DFT results

YZn9Al2 (I41/amd)
functional: r2SCAN meta-GGA
Y-4d N(EF) per eV per Y atom: 0.48
Zn-3d N(EF) per eV per Zn atom: 0.008
Al-3p N(EF) per eV per Al atom: 0.21

Hg₃GeTe₂F₆ (P-3m1, trigonal)
functional: r2SCAN+rVV10
calculated Eg (direct): 3.04 eV
calculated band gap including spin-orbit coupling: 2.73 eV

Y₂Ni₂Sb (P4/mbm, tetragonal)
functional: r2SCAN meta-GGA
D(EF) with spin-orbit interaction: 0.62 per eV per atom

BaAuSn (P-6m2, hexagonal)
functional: r2SCAN meta-GGA
cell volume per atom: 31 Å³/atom

Ca₂AgAu₂ (Immm, orthorhombic)
functional: r2SCAN meta-GGA
unscreened free-electron (Drude) plasma energy: 5.17 eV
smallest principal Drude plasma energy ħω_p: 4.39 eV
energy of the lowest plasmon mode: 8.32 eV
Q_LSP (−ε′/ε″) at 633 nm: 1.4
fraction of incident sunlight absorbed by an opaque specimen: 32 %
luminous transmittance T_lum for a 10 nm thin film: 47 %

TiP4O12 (Pbcn)
functional: r2SCAN meta-GGA
average QTAIM charge of Ti: 2.47 e
average QTAIM charge of P: 3.88 e
average QTAIM charge of O: -1.50 e

MnCo₃N (Pm-3m, cubic)
functional: r2SCAN meta-GGA
3d orbital population per Mn atom (occupied states): 5.6
occupied Mn 3d band center relative to the Fermi level: -2.59 eV
3d orbital population per Co atom (occupied states): 7.7
occupied Co 3d band center relative to the Fermi level: -2.36 eV
2p orbital population per N atom (occupied states): 4.3
occupied N 2p band center relative to the Fermi level: -7.04 eV

Sc5Mg3 (Cmmm)
functional: r2SCAN meta-GGA
electronic density of states at the Fermi level N(EF): 1.11 per eV per atom